Simulation summary

Compound; System; Method; Remark; Result
chlorine loss from adsorbed SiCl₂N(CH₃)₂ (SiCl₂N(CH₃)₂* → SiClN(CH₃)₂* + Cl*) on the Mo/Si-terminated (110) slab of tetragonal MoSi₂; -; RPBE//rev-vdW-DF2; no saddle was found on the path; energy of the proposed path's top above the adsorbed reactant 0.04 eV
amorphous In-Ga-O with In:Ga = 3:1; "O atom (bonded to 3 In; 3.91 Å from the defect) at interstitial H (charge -1; as H on metal; nearest metals In at 1.9 Å, In at 2.0 Å, Ga at 2.7 Å, In at 3.2 Å and In at 3.2 Å)"; r2SCAN; "not checked against measurements; a learned potential made the glass; usually not the lowest form at this charge; includes a lasting rearrangement of the glass; without the cell's charged background, about 0.2 eV higher per unit of positive charge; with the core hole its sign may differ"; "initial-state O 1s binding-energy shift (relative to its element's mean in the defect-free film) -0.19 eV; initial-state O 1s binding-energy shift (relative to the same atom without the defect) -0.05 eV"
α-quartz SiO₂(0001) with 9.7 F per nm², after adsorption of 1.4 HF per nm²; 1.44 nm² cell; rev-vdW-DF2//r²SCAN+rVV10; a rebuilt layer, which a real surface needn't reach; shift of the vacuum level from the unmodified surface (against the potential deep in the slab) -0.18 eV
aqueous Si–Ge hydrolysis (cluster: SiH(GeH₃)₂-GeH₃, model for: SiGe, reagent: H2O, assisting species: NH₃); 3 further explicit waters, etchant at 1 mol/L, an alternative to the lowest path found, associative path; PBE0-D3(BJ)/SMD//B3LYP-D4; "this method missed its lab check; rough, as a constrained structure stands in for a saddle; a structure keeps a stray imaginary mode; ωB97M-V's barriers for Ge and SiGe are far above those from measured etch rates"; Gibbs energy barrier at 25 °C (largest rise from the reactants or any minimum reached first) 91.2 kJ/mol